First-principles data

compound; case; functional; remark; shortest In-As bond distance [Å]; largest bonded In–As distance [Å]; In–O bond length to the adsorbate [Å]
bare InAs(110) surface; "surface In atom (bonded to 3 As, and to O of the adsorbate; 0.3 Å below the adsorbate-free surface's top heavy atom) beside the adsorbed product of the step MeOH → OMe* + H* (MeOH dissociates at a bond to H), θ = 0.64 nm⁻²"; r2SCAN+rVV10; the product may have lower forms; 2.61; 2.75; 2.02